Calculated properties

RbNaZnO2 [C2/c]; HSE06; mean distance from the Rb site to its 10 nearest neighbours 3.080 Å